First-principles data

Within ωB97M-V//r2SCAN+rVV10, the reaction O-H* + O-SiCl3* → (O)2SiCl2* + HCl (later ligand exchange; following O-H* + SiCl4 → O-SiCl3* + HCl; the grafted Si is bonded to one O of the surface) on hydroxylated α-cristobalite SiO<sub>2</sub>(101) with 4.9 single silanols per nm² (1.63 nm² supercell) (remark: r2SCAN+rVV10 missed its lab check on barriers) is found to have a barrier height of 1.52 eV and an E<sub>b</sub>,rev referenced to the adsorbed products of 1.56 eV.
Within rev-vdW-DF2//r2SCAN+rVV10, the reaction SiH2CH3* + H* → SiH2* + CH4(g) (elimination from an adsorbed fragment; the group's CH3 leaves with the other site's H) at two neighbouring rebonded atoms at a step's foot (Si-SiH2CH3 and Si-H) on otherwise H-covered Si(001)-2×1 with rebonded SB steps (4.73 nm² cell) (remark: not checked against measurements) is found to have an E<sub>act</sub>, measured from the start of the reaction coordinate of 2.76 eV.
The etch step (*Ge)GeH3 → *GeH + GeH2(g) (GeH2 leaving) on Ge(111), with one H on each top Ge atom (1.25 nm² cell) was studied in RPBE//r2SCAN+rVV10 (remark: r2SCAN+rVV10 missed its lab check on barriers; a lower path may exist; the products lie above the transition state; the saddle covers only part of the step), where its ΔE‡ equals 1.50 eV and its ΔE<sub>overall</sub> (maximum of later-state minus earlier-state energy, incl. desorption) equals 1.79 eV.
The reaction O-H* + AlMe3 → O-AlMe2* + CH4 (first ligand exchange) on amorphous Al2O3 with 7.2 OH per nm² (1.11 nm² cell) was studied in ωB97M-V//r2SCAN+rVV10 (remark: r2SCAN+rVV10 missed its lab check on barriers; one patch of a glass that a learned potential made), where its activation barrier relative to the adsorbed state equals 0.49 eV, its ΔE<sub>TS</sub> with reactants at infinite separation as reference equals -1.33 eV and its E<sub>b</sub>,rev referenced to the adsorbed products equals 2.24 eV.
The reaction N-H* + ScCp3 → N-Sc(C5H5)2* + CpH (first ligand exchange) on β-phase Si<sub>3</sub>N<sub>4</sub>(0001) at coverages of 6.0 NH<sub>2</sub> nm⁻² and 6.0 NH nm⁻² (cell area 1.50 nm²) was studied in RPBE//r2SCAN+rVV10 (remark: r2SCAN+rVV10 missed its lab check on barriers), where its energy barrier relative to the adsorbed reactants equals 1.59 eV, its saddle-point energy relative to the reactant asymptote equals 2.55 eV, its reverse activation barrier E<sub>a</sub>,r with respect to the adsorbed products equals 1.56 eV and its effective activation barrier E<sub>eff</sub> (maximum height of any state above any preceding state, desorption included) equals 2.55 eV.